First-principles data

With HSE03, we obtain for the (11-20) MgZr3Rh4 surface (No. 166) (4.6 Å film) (remark: doubtful: it includes the strain energy of another functional's geometry) an E_surf of 1.55 J/m².
With DFT-HSE06, we obtain for the (11-20) Sr2RhZn surface (No. 160) (4.3 Å film) (remark: doubtful: it includes the strain energy of another functional's geometry) an E_surf of 0.52 J/m².